Calculations on an O vacancy with added 2 H near the interface of amorphous Al2O3 on bixbyite In2O3(001) (5.2 Å into the amorphous Al2O3 from interface 1) with DFT-r2SCAN (remark: one site in one model; a nearby site is lower; a lower state of another sort isn't counted; a lower structure may be missing; not checked against measurements) yield a binding energy (positive if bound) relative to 2 separate atoms of interstitial H 4.9 Å into the amorphous Al2O3 (Fermi level at the CBM of bixbyite In2O3) of 1.41 eV.